Calculated properties

When SnSSe (P6_3mc) (-0.75% biaxial strain in the (0001) plane) is calculated with PBE+D3(BJ), the calculated smallest direct gap is 0.906 eV.
When a two-dimensional crystal of gallium selenide (GaSe) is calculated with HSEsol, the calculated smallest direct gap is 2.918 eV.
We ran DFT-PBE on YScAl4N6 (Cm) (-1.5% biaxial strain in the (001) plane) and found that its calculated smallest direct gap is 1.651 eV.
We ran DFT-PBEsol on a two-dimensional crystal of In2GaAlSe6 (+1.5% biaxial strain in its plane) and found that its calculated smallest direct gap is 1.129 eV.